Simulation summary

PBE run on ordered Hf₀.₂Ti₀.₈N (I4/m) finished: atomic volume = 10.1 A^3/atom
LDA run on GeSSe (P3m1) finished: atomic volume = 20.0 A^3/atom